{"compound": "rhombohedral AuIn₂Sn₂Sb (gold indium tin antimonide)", "space_group": "R3̄m, #166", "system": "neutral indium vacancy (V_In), 24-atom host supercell, chemical potentials taken from the elemental phases", "method": "PBEsol", "remark": "doubtful", "defect formation energy [eV]": 0.58}
{"compound": "LaAgSeTe", "space_group": "R-3m", "system": "(11-20) surface, 11.8 Å film", "method": "HSE06", "⟨d_NN⟩ [angstrom]": 2.840, "slab thickness between the outermost nuclei [angstrom]": 10.14, "shortest interatomic distance d_min [angstrom]": 2.768}
{"compound": "tetragonal Ra₂TeF₂", "space_group": "I4/mmm, #139", "method": "r2SCAN+D3(BJ)-ATM", "V/N [Å^3/atom]": 28.9}
{"compound": "L12 Pd₃Ti", "system": "tungsten replacing titanium (W_Ti), sublattice concentration 1/8", "method": "r2SCAN", "lattice parameter a [angstrom]": 3.896, "mean distance between the dopant and its 12 nearest neighbours [angstrom]": 2.745, "per-atom volume change ΔV/V_0 [%]": 0.212}
{"compound": "hexagonal CrSi₂", "system": "cadmium replacing silicon (Cd_Si), sublattice concentration 1/18", "method": "AM05", "remark": "doubtful: it includes the strain energy of another functional's geometry", "substitution energy [eV]": 3.29}
{"compound": "RuO2", "space_group": "P42/mnm", "method": "PBEsol+DMFT", "maximum long-time d-shell magnetic moment in the paramagnetic phase [μ_B]": 0.642, "largest equal-time local magnetic moment of any d shell [μ_B]": 1.657}
{"compound": "(112̄0) trigonal GaIn₃PAs₃ surface", "space_group": "P3m1, #156", "system": "t_film = 10.5 Å", "method": "PBEsol", "calculated smallest direct gap [eV]": 0.984}
{"compound": "trigonal intermetallic Ca₆CuPtAu", "space_group": "P312, #149", "method": "PBEsol", "V/N [Å^3/atom]": 31.5}
{"compound": "tetragonal CsRbH₂ (cesium rubidium hydride)", "space_group": "P4/mmm, #123", "system": "neutral rubidium-on-cesium antisite defect (Rb_Cs), supercell size: 32 atoms", "method": "r2SCAN", "mean radial displacement of the defect's first coordination shell (positive outward) [angstrom]": -0.060, "largest displacement of a host atom [angstrom]": 0.060}
{"compound": "NiWO4", "space_group": "P2/c", "system": "(110) surface, 7.1 Å film", "method": "r2SCAN", "remark": "not the ground state", "electron affinity χ [eV]": 6.11}
{"compound": "rhombohedral TiTa₂VC₃ (titanium tantalum vanadium carbide)", "space_group": "R3m, #160", "method": "r2SCAN", "lattice parameter a [angstrom]": 3.070, "unit cell dimension c [angstrom]": 29.70}
{"compound": "hexagonal U₂Co₃Si (uranium cobalt silicide)", "space_group": "P6₃/mmc, #194", "system": "(101̄0) facet, t_film = 13.1 Å", "method": "PBEsol", "mean density of states in a window of roughly ±0.2 eV centred on E_F [states/eV per atom]": 1.660, "near-E_F spin polarization [%]": 10.19, "largest local spin magnetic moment μ_spin [μ_B]": 1.269}
{"compound": "(311) bcc Cr surface", "system": "t_film = 4.7 Å", "measured": "Cr (bcc, Im-3m): mean surface energy 2.2 J/m²", "method": "r2SCAN", "remark": "doubtful", "γ_surf [J m-2]": 2.15}
{"compound": "tetragonal intermetallic TaNbRu₄Co₂", "space_group": "P4/mmm, #123", "system": "neutral ruthenium vacancy (V_Ru), 32-atom host supercell, chemical potentials taken from the elemental phases", "method": "HSE06", "remark": "doubtful: it includes the strain energy of another functional's geometry", "defect formation energy [eV]": 2.82}
{"compound": "Hf4ZnN2S", "space_group": "P-6m2", "system": "C substituting for N, 1 in 8", "method": "r2SCAN+rVV10", "substitution energy [eV]": 0.99}
{"compound": "rutile MgF₂", "space_group": "P4₂/mnm, #136", "system": "sulfur replacing fluorine (S_F), (001)-oriented, in-plane biaxial strain of -1%, 1 of 16 sites doped", "method": "PBEsol", "lattice parameter a [angstrom]": 4.579, "unit cell dimension c [angstrom]": 3.180, "mean distance between the dopant and its 3 nearest neighbours [angstrom]": 2.328, "per-atom volume change ΔV/V_0 [%]": 3.393}